First-principles data

RPBE + Boltzmann transport run on Lu2Au2In (No. 127) (remark: the same calculation in r2SCAN missed its lab check; the phonons aren't converged; the lattice has imaginary phonons at 295 K in one or more functionals) finished: electron mean free path in the a direction at 295 K, as the ρλ product over the electron-phonon resistivity = 4.36 nm, λc at 295 K, electron mean free path from (ρλ)_c/ρph,c = 3.98 nm, λe along a (current-weighted, T = 295 K) = 5.15 nm, c-axis electron mean free path at 295 K (current-weighted average) = 4.35 nm